## MoW₉Ta₂ (P-3m1), (11-20)-plane biaxial strain: -0.8%
EAM (force field) results
strain energy Es: 3.356 meV/atom
direction-averaged in-plane stress σip (positive for tension): -4.217 GPa

## Nb₂LaSi₂C (P4/mmm)
vdW-DF2 results
electronic density of states near the Fermi level (within about 0.2 eV): 0.616 states/eV per atom

## Ti₃B₂O (C2/c)
SevenNet-0 (machine-learned potential) results
V/N: 11.0 Å³ per atom

## S (C2/c), +1.5% biaxial strain in the (100) plane
TPSSh results
calculated bandgap energy: 2.97 eV
observed: unstrained S (Fddd): band gap 2.5 eV

## MnS2 (P63mc), -3.6% biaxial strain in the (0001) plane
optB88-vdW results
net magnetization: 0.87 Bohr magnetons per atom

## AlCdAgTe₃ (Cm), (001) plane strained biaxially by +1.6%, remaining dimensions unchanged
HSE results
electron effective mass: 0.13 m0

## Ba2HfNbO6 (Fm-3m)
r²SCAN results
calculated bandgap energy: 0.00 eV

## SnSc₂MgN₄ (Pmm2)
GGA-PBEsol results
V/N: 13.2 Å³ per atom